Simulation summary

According to r2SCAN+rVV10, triclinic Ga₇Te₈Cl₅ (space group #1) has an atomic volume of 34 Å³/atom.
According to DFT-r2SCAN, tetragonal Mg₂TeSe (space group #122) has a shear modulus μ of 16 GPa and a Young's modulus (Y) of 42 GPa.
At the DFT-r2SCAN level, monoclinic MgAu₂HfO₄ (space group #13) shows a magnetic moment of 0.0 μB/atom.
According to DFT-r2SCAN, orthorhombic CaMgHf₂O₆ (space group #26) has a formation energy of -3.5 eV/atom.
At the DFT-r2SCAN level, the (01-11) surface of ZnHfN2 (space group P3m1) (remark: may be polar) shows a surface energy of 1.7 J/m².
At the DFT-r2SCAN level, monoclinic Bi₂(SeO₃)₂(SeO₄) (space group #15) shows a formation energy of -1.0 eV/atom.
At the DFT-r2SCAN level, tetragonal NaSc₅N₅ (space group #123) (remark: the magnetic order is undecided) shows a max. atomic moment of 0.06 μB, a net magnetization of 0.06 T and a modulus of the electron spin polarization P(E_F) of 32 %.
At the r2SCAN+rVV10 level, KNaMgSnSe4 (space group P422) shows an atomic volume of 26 Å³/atom.
According to r2SCAN, with faces that a learned potential relaxed and DFT didn't, trigonal Li₄FeCoN₂ (space group #164) has a nanoparticle formation energy ΔE_f at a size of 5 nm, using slab models relaxed only with a machine-learned interatomic potential of -0.303 eV/atom.
According to DFT-r2SCAN, Sc8Zr4Co2RuSnSi2 (space group Immm) has a formation energy of -0.5 eV/atom.
At the the study of doping limits (r2SCAN+rVV10, against HSE06's band edges) level, monoclinic AgMgGaTe₃ (space group #8) shows an upper limit of the Fermi level under n-type doping, measured down from the CBM of 0.33 eV and a p-type doping limit relative to the valence band maximum of 0.02 eV.
According to r2SCAN+rVV10, orthorhombic Pd₃Te₂ (space group #63) has an atomic volume of 20 Å³/atom.
At the DFT-r2SCAN level, tetragonal Co₉Pd₂Al₅Te₂ (space group #139) (remark: the magnetic order is undecided) shows a magnetic moment of 0.0 μB/atom.
At the DFT-r2SCAN level, orthorhombic RbNaAl₂Si₂ (space group #51) shows a crystallographic density D_x of 2.40 g cm⁻³, a decomposition energy ΔE_d (compound minus competing phases) of 16 meV atom⁻¹, a cohesive energy (E_coh) of 3.17 eV/atom and an electronic DOS g(E_F) of 0.15 per eV per atom.
At the DFT-r2SCAN level, the (0001) surface of D019 WIr3 (space group P63/mmc) shows a surface energy of 2.8 J/m².
In experiments on SiC (cubic, F-43m), the smallest direct gap is 6.0 eV (300 K). According to DFT-HSE06, 10H-SiC (space group #156) has a calculated E_g (direct) of 4.56 eV.
At the DFT-r2SCAN level, Sc3Mg12Si (space group P21/m) shows a crystallographic density D_x of 2.11 g cm⁻³, a decomposition energy ΔE_d (compound minus competing phases) of 56 meV atom⁻¹, a cohesive energy (E_coh) of 2.42 eV/atom and an electronic DOS g(E_F) of 0.51 per eV per atom.
At the r2SCAN+rVV10 level, NaPb14GdS16 (space group I4/mmm) (remark: the magnetic order is undecided) shows a magnetic moment of 0.2 μB/atom.
According to DFT-r2SCAN, the (111) surface of HfGe (space group Cmcm) has an E_vac − E_F of 4.2 eV.
At the r2SCAN+U level, V3As2O9 (space group P4bm) shows a formation energy of -2.1 eV/atom.
At the DFT-r2SCAN level, BaRh8Ga6Bi2 (space group P4/nmm) shows a crystallographic density D_x of 10.12 g cm⁻³, a decomposition energy ΔE_d (compound minus competing phases) of 8 meV atom⁻¹, a cohesive energy (E_coh) of 4.61 eV/atom and an electronic DOS g(E_F) of 0.31 per eV per atom.
According to DFT-PBEsol, monoclinic Na₂Ti₄O₉ (space group #12) has a crystallographic density D_x of 3.66 g cm⁻³ and a decomposition energy ΔE_d (compound minus competing phases) of 14 meV atom⁻¹.
According to r2SCAN+rVV10, monoclinic Cs₄Ni₂Te₅S (space group #6) has a shear modulus μ of 9 GPa and a Young's modulus (Y) of 24 GPa.
According to DFT-r2SCAN, NaRuO3 (space group R-3) has a weighted surface energy of the Wulff shape of 0.62 J/m², a percentage area of the main crystallographic form in the equilibrium habit of 43 %, a flatness of the Wulff construction of 2.07, an elongation ratio of the Wulff shape of 1, a sphericity (Wulff construction) of 0.85 and a formation energy of a 5-nanometer particle of -1.343 eV/atom.